First-principles data

## 180° ferroelectric domain wall lying in the (21-30) plane of wurtzite AgI, IDB* with kinks 2.5 u.c. apart, migration step = shift of the existing kinks, +3% biaxial strain ⊥ c
PBEsol results
remark: not checked against measurements; the functionals may have ended in unlike forms of the wall
DW energy: 33.8 mJ/m²

## the reaction SiClI3* → SiI3* + Cl* on Mo/Si-terminated tetragonal MoSi2(110)
harmonic transition-state theory on optB88-vdW//rev-vdW-DF2 results
remark: the same calculation in rev-vdW-DF2 missed its lab check on barriers
decadic logarithm of the forward rate coefficient in s⁻¹ at 200 °C: 7.1
decadic logarithm of the forward rate coefficient in s⁻¹ at 300 °C: 8.0
decadic logarithm of the forward rate coefficient in s⁻¹ at 400 °C: 8.7
log10 of the site-normalized backward rate constant in s⁻¹ at unit coverages, 300 °C: 3.3
log₁₀ of the surface reaction probability per collision from the gas phase at 300 °C: 0.0

## gaseous MoCl3(OEt), name: trichloro(ethoxo)molybdenum
G0W0@ωB97X-D3(BJ)//ωB97X-D3(BJ) results
remark: not checked against measurements
negative of the energy of occupied level 1 relative to vacuum, counted from the highest, degenerate levels grouped: 8.6 eV
negative of the energy of occupied level 2 relative to vacuum, counted from the highest, degenerate levels grouped: 11.2 eV
negative of the energy of occupied level 3 relative to vacuum, counted from the highest, degenerate levels grouped: 11.4 eV
negative of the energy of occupied level 4 relative to vacuum, counted from the highest, degenerate levels grouped: 11.6 eV
negative of the energy of occupied level 5 relative to vacuum, counted from the highest, degenerate levels grouped: 11.7 eV
negative of the energy of occupied level 6 relative to vacuum, counted from the highest, degenerate levels grouped: 12.1 eV

## cubic TiN (space group Fm-3m, cubic), atomic Cu adsorbate on the (100)-oriented surface, unreconstructed, with the step along [010], on the vicinal (501) surface with terraces 10.5 Å wide, one Cu per 8.4 Å of step, with Cu at the step, bonded to 1 N of the terrace, 1 Ti of the step's edge and 1 Ti of the terrace
PBEsol results
remark: not checked against measurements; on a coarse k-mesh; may be a saddle
energy relative to the most stable step site: 1.43 eV

## bond-breaking step AlH(CH3)I* → AlHI* + CH3* on the Al/Cu-terminated (101) slab of θ-CuAl2
r²SCAN+rVV10//rev-vdW-DF2 results
remark: the same calculation in rev-vdW-DF2 missed its lab check
activation energy from the adsorbed reactant: 0.61 eV
Ea,app (from the gas-phase reactant): -1.33 eV

## Ti(OH)3-OTi(OH)3 cluster model of TiO2 at the first transition state of titanium–oxygen bond scission by HF2⁻ in water, 6 further explicit waters, etchant at 1 mol/L, a path on which the metal first binds the new group; at this point: Ti-F forms
ωB97M-V/SMD//B3LYP-D4 results
Ti–O(leaving group) Wiberg bond index: 1
partial charge on the central Ti from IAO population analysis: 1.50 e
net atomic charge of the leaving O from IAO population analysis: -0.73 e
Ti-F Wiberg bond order (forming bond): 0.08

## the reaction SiClI* → SiCl* + I* on Co/Si-terminated CoSi2(110)
RPBE//rev-vdW-DF2 results
activation energy from the adsorbed reactant: 0.20 eV

## amorphous In-Zn-O with In:Zn = 1:5, Zn atom (bonded to 4 O; 3.57 Å from the defect) (the lower in shift of 2 such) at an O vacancy (charge 0; the missing O was bonded to 1 In and 3 Zn; nearest metals Zn at 1.7 Å, Zn at 1.7 Å, Zn at 1.7 Å, In at 2.5 Å and In at 3.4 Å)
r²SCAN results
remark: not checked against measurements; a learned potential made the glass; with the core hole its sign may differ
initial-state Zn 1s core-level shift (CLS) from the mean Zn binding energy in the defect-free film: -0.09 eV
Zn 1s binding energy shift in the initial-state approximation, relative to the same atom without the defect: -0.10 eV

## [Ba(NO3)(OH)(H2O)7](aq), roughly tricapped trigonal prismatic, singlet, ligand bound by 1 O; ligand, in any protonation state: nitrate
B3LYP-D4/C-PCM with no outer waters results
d(Ba–O_ligand): 2.773 Å
shortest Ba–O(water) distance: 2.774 Å
longest Ba–OH2 bond length: 2.994 Å
Ba–OOH distance: 3.325 Å

## the reaction Ir(cod)(Cp)* → Ir(cyclo[CCH2CH2CHCHCH2CH2CH])(Cp)* + H* on Ir(211) precovered with 1.6 (Cp) per nm², 1.82 nm² cell, cod: 1,5-cyclooctadiene
harmonic transition-state theory on RPBE//rev-vdW-DF2 results
remark: an adsorbate's ring lies on the surface, and has nearly left its metal; the barrier may be far too high, as the path may not begin at the reactant's lowest pose; may be too fast, as any rise to the separated fragments isn't counted; the reactant is unbound in this method, so this means little
decadic logarithm of the forward rate coefficient in s⁻¹ at 200 °C: 5.0
decadic logarithm of the forward rate coefficient in s⁻¹ at 300 °C: 6.4
decadic logarithm of the forward rate coefficient in s⁻¹ at 400 °C: 7.4

## fluorinated monoclinic HfO2(-111) surface (18.3 F/nm²), surface Hf atom (bonded to 3 O and 4 F, and to F of the adsorbate; 2.2 Å below the adsorbate-free surface's top heavy atom) beside intact adsorbed WF6, surface coverage 0.76 nm⁻²
PBEsol ΔSCF on r²SCAN+rVV10 geometries results
remark: its lab check passed, but had no case like this; the surface is metastable, as it has a lower form; its calibration, in a metal, may not carry over; a bond of the surface opens; less sure for a transition metal in a compound
binding energy Eb of the hafnium 4f7/2 level with respect to the vacuum level of the surface without adsorbates (calibrated to one measured line): 24.33 eV

## B1 CaO with 2 substitutional Mg on the Ca sublattice per 16-formula-unit supercell, one quasi-random cell, stress-free, space group Fmmm
HSE06 on r²SCAN+rVV10 geometries results
remark: not checked against measurements
computed Eg: 5.5 eV

## Ga3AlP4 (space group P-43m), Er on Ga's site, an ordered alloy
r²SCAN results
QTAIM charge of the Er atom with the defect in the 0 charge state: 1.74 e

## 2H-phase MoTe2 (P63/mmc) with 4.17% Hf-for-Mo substitution (dopant concentration 5.4×10²⁰ cm⁻³), bulk van der Waals crystal, ordered neutral dopants, lattice fixed at undoped-host r2SCAN+rVV10 values, mm2 (C2v) site, without spin-orbit coupling
r²SCAN on r²SCAN+rVV10 geometries results
remark: not checked against measurements; another form is close in energy, and other methods may prefer it; its carriers are neither clearly free nor bound
CBM energy of the doped crystal relative to the pristine CBM, after alignment at the host cores: 0.030 eV
spectral weight retained by the conduction band edge: 92 %
proportion of the CBM wavefunction residing on Hf: 0.6 %
conduction band edge spin splitting (minority minus majority): 0.062 eV

## Si vacancy with added 2 H near the interface of Si2N2O on Si(001), d_int = 3.5 Å (in Si, from interface #1)
r²SCAN results
remark: one site in one model; a nearby site is lower; a lower state of another sort isn't counted; a broken-symmetry spin state; includes a wider rearrangement of the stack; not checked against measurements
binding energy relative to 2 free H atoms (positive if bound), Fermi level at the CBM of Si: 6.69 eV

## amorphous In-Zn oxide (In:Zn = 2:1), In atom (bonded to 6 O; 3.70 Å from the defect) at an O vacancy (charge 0; the missing O was bonded to 2 In and 1 Zn; nearest metals In at 1.5 Å, In at 1.9 Å, Zn at 2.1 Å, Zn at 3.6 Å and In at 3.6 Å)
r²SCAN results
remark: not checked against measurements; a learned potential made the glass; includes a lasting rearrangement of the glass; with the core hole its sign may differ
initial-state In 1s core-level shift (CLS) from the mean In binding energy in the defect-free film: 0.26 eV
In 1s binding energy shift in the initial-state approximation, relative to the same atom without the defect: 0.03 eV